Simulation summary

| formula | case | functional | remark | shortest Al-Al bond distance [Å] | longest Al–Al bond [Å] | length of the Al-W bond to the adsorbed species [Å] |
|---|---|---|---|---|---|---|
| pristine Al(111) | surface Al atom (bonded to 9 Al, and to W of the adsorbate; 0.1 Å above the adsorbate-free surface's top heavy atom; one of 3 alike) beside the adsorbed product of the step W(CO)6 → W(CO)5* + CO*, coverage 0.91 per nm² | r2SCAN+rVV10 | the product may have lower forms | 2.82 | 2.94 | 3.03 |